Calculated properties

Compound, Space group, Method, Remark, Result
Cs2KRbAu2P2, Pm, DFT (PBEsol), -, hole effective mass (harmonic mean over directions) 1.192 m_e; Voigt–Reuss–Hill shear modulus 8.18 GPa; VRH-averaged elastic modulus E 21.73 GPa; highest phonon frequency at q = 0 for the cell used in the calculation 308.3 cm⁻¹; alloy formation enthalpy from the P21/m parent compounds CsRbAuP and CsKAuP 1.047 meV atom⁻¹; ν_VRH 0.327
B2CSe, "I-42d, tetragonal", DFT (PBEsol), -, hole effective mass (harmonic mean over directions) 0.347 m_e; Voigt–Reuss–Hill shear modulus 183.3 GPa; VRH-averaged elastic modulus E 421.1 GPa; second-order elastic constant C11 403.1 GPa; second-order elastic constant C12 73.70 GPa
Tl2CaF4, I4/mmm, DFT (LDA), -, hole effective mass (harmonic mean over directions) 1.633 m_e
CsKH2, R3m, optB88-vdW, -, hole effective mass (harmonic mean over directions) 0.904 m_e; Voigt–Reuss–Hill shear modulus 8.53 GPa; VRH-averaged elastic modulus E 20.91 GPa; second-order elastic constant C11 23.96 GPa; second-order elastic constant C12 9.02 GPa
CsPbGaCl6, P312, DFT (r2SCAN), doubtful, hole effective mass (harmonic mean over directions) 8.101 m_e
Cd2BiSbO6, R-3, DFT (LDA), doubtful, hole effective mass (harmonic mean over directions) 1.302 m_e
Ba4SeTe3, Cmmm, DFT (PBEsol), -, hole effective mass (harmonic mean over directions) 0.415 m_e; Voigt–Reuss–Hill shear modulus 18.89 GPa; VRH-averaged elastic modulus E 47.76 GPa; ν_VRH 0.264; polycrystalline P-wave velocity 3.357 km/s
Al2BP2As, "P3m1, trigonal", PBEsol+D3(BJ), -, hole effective mass (harmonic mean over directions) 0.275 m_e
Ba4SrN2S2, "C2/m, monoclinic", DFT (PBEsol), doubtful, hole effective mass (harmonic mean over directions) 1.487 m_e
ordered MgZr0.5Ti0.5O3, "C2/m, monoclinic", r2SCAN+D3(BJ)-ATM, -, hole effective mass (harmonic mean over directions) 1.118 m_e
CsLaIn2I6, "R3, rhombohedral", LDA (VWN), -, hole effective mass (harmonic mean over directions) 0.679 m_e
ordered BeCdSe0.5Te1.5, "Fmm2, orthorhombic", optPBE-vdW, -, hole effective mass (harmonic mean over directions) 0.249 m_e; Voigt–Reuss–Hill shear modulus 21.29 GPa; VRH-averaged elastic modulus E 55.40 GPa; ν_VRH 0.301; polycrystalline P-wave velocity 3.766 km/s
Ba2CaSnTe4, "P2/m, monoclinic", AM05, doubtful, hole effective mass (harmonic mean over directions) 0.635 m_e
CaBi2HfO6, "R3, rhombohedral", BEEF-vdW, doubtful, hole effective mass (harmonic mean over directions) 2.879 m_e
BeMg3SeS3, "Cm, monoclinic", DFT (PBEsol), doubtful, hole effective mass (harmonic mean over directions) 0.719 m_e
SrHN, "I4mm, tetragonal", DFT (r2SCAN), doubtful, hole effective mass (harmonic mean over directions) 0.881 m_e